Simulation summary

crystal & space group & system & functional & r2SCAN rms vibrational amplitude of Ag per Cartesian direction at 298 K [Å] \\
\hline
rhombohedral CdAgBr$_3$ & No. 161 & element: Ag & r2SCAN, harmonic & 0.198 \\